Compound	Space group	System	Theory	Result
NaLa(O2)2	I41/amd	-	r2SCAN meta-GGA	V/N 13 Å3/atom
Os4SeS7	R3	-	HSE06 hybrid DFT	calculated Eg 0.7 eV
BaLa2O4	Fd-3m	-	derived from HSE06, and from the study of self-trapping (r2SCAN, with the carrier's self-interaction removed), with any spin-orbit correction	calculated separation of the self-trapped hole level from the CBM (any SOC correction included in the gap) 3.56 eV
Mg24HgZn7O32	P4/mmm	-	HSE06 hybrid DFT	calculated Eg 3.7 eV
Sr7Ag7CuHg(AsO4)8	Cm	-	r2SCANh	calculated band gap in the presence of spin-orbit coupling 1.42 eV; theoretical density 5.57 g/cm³; decomposition energy (negative if stable) 53 meV atom⁻¹
Rb2WSe4	Pnma	-	HSE06 hybrid DFT	V/N 36 Å3/atom
K4Ba(CN2)2S	I4/mmm	-	r2SCAN meta-GGA	magnetization M 0.0 μ_B/atom
Co3SeS5	P2_1	-	r2SCAN meta-GGA	V/N 15 Å3/atom
LiCu2NbS4	P3_1	-	r2SCAN meta-GGA	V/N 22 Å3/atom
Cs10ICl9	P4/mmm	-	r2SCAN+rVV10	G 12 GPa; modulus of elasticity 31 GPa
Al2W3N6	P6_3/mcm	-	G0W0 from r2SCAN (with r2SCAN's spin-orbit coupling added)	calculated spin-orbit-corrected G0W0 minimum direct gap 1.57 eV; lowest direct bandgap relative to the fundamental bandgap (one-shot GW with spin-orbit interaction) 0.66 eV
FeGaAlSe4	P3m1	-	r2SCAN meta-GGA	G 15 GPa; modulus of elasticity 39 GPa
NaAg2Te2	P-3m1	-	r2SCAN meta-GGA	compression modulus 31 GPa
K2MgSe2	Ibam	start: r²SCAN	GW (G0W0 from r2SCAN)	calculated Eg 4.5 eV
antiperovskite Mg3AsN	Pm-3m	-	HSE06 hybrid DFT	calculated Eg^dir 2.31 eV; calculated band gap in the presence of spin-orbit coupling 2.23 eV
CdZn3Sn4N8	P1	-	r2SCAN+rVV10	V/N 14 Å3/atom